An O atom (bonded to 4 In; 3.50 Å from the defect) at interstitial H (charge -1; as a hydroxyl; nearest metals In at 2.6 Å, In at 2.7 Å, In at 3.0 Å, In at 3.1 Å and In at 3.2 Å) in amorphous In2O3 (a-In2O3) was studied in HSE06 on r2SCAN geometries (remark: such values missed their lab check; a learned potential made the glass; it may ionize in a larger cell; metals trap two of the electrons, and in HSE06 such forms are almost never as stable as charge +1; includes a lasting rearrangement of the glass), where its nuclear quadrupole coupling constant C_Q of ¹⁷O equals 1.33 MHz.